DFT results

| Compound | Case | Theory | Remark | Defect level (+1/0) above the valence band edge of monolayer WS2 [eV] | Defect level (0/-1) above the valence band edge of monolayer WS2 [eV] |
|---|---|---|---|---|---|
| an O dangling bond (backed by one Hf) near the interface of amorphous HfO2 on monolayer WS2 | 2.0 Å into the amorphous HfO2 from interface 1 | HISS | one site in one model; a metastable level in HSE06; the same calculation in HSE06 missed its lab check | 0.55 | 0.55 |